DFT-LDA gives NbCo4Ti5 (space group P4/mmm) (remark: doubtful) a magnetic moment of 0.0 μB/atom.
DFT-LDA gives Sc4Pt2PdNi (space group R-3m) a density of states within about 0.2 eV of the Fermi level of 0.679 states/eV per atom.